(110) tetragonal Sc4AsSe4 surface (space group I4/m), thickness t = 12.0 Å by vdW-DF-cx -> work function 3.73 eV
tetragonal Hf3Fe2In intermetallic (space group P4/mmm), (101) face, thickness t = 11.7 Å by vdW-DF-cx -> work function 3.42 eV